r2SCAN+rVV10 run on isolated slab with 6 metal-atom layers built from bulk P21/c ZrO2 in the (111) orientation, bare, doped with 1 La for Zr and 1 interstitial H per 49 Å² cell, dopants in the second cation layer (remark: not checked against measurements) finished: mean effective coordination number of La = 7.0, mean bond length of La = 2.444 Å, mean Bader charge of La = 2.18 e, shortest distance from La to H = 3.71 Å, mean change in the bond vectors far from the dopants = 0.01 Å